compound, symmetry, system, method, remark, surface energy [J/m²]
Cu₂ZnGeSeS₃, Cm, (100) slab, r²SCAN, may be polar, 0.6